* Os₂PrP₂ in P3₂21: DFT-r2SCAN (remark: 4f moments left out) total magnetic moment per atom 0.00 Bohr magnetons per atom
* NiPdSi in P-62m: DFT-PBEsol total magnetic moment per atom 0.00 Bohr magnetons per atom
* Mg₂P₂Se₆ in R3̄: r²SCAN+rVV10 total magnetic moment per atom 0.00 Bohr magnetons per atom
* KCuHfTe3 in P21/m: r²SCAN+rVV10 total magnetic moment per atom 0.00 Bohr magnetons per atom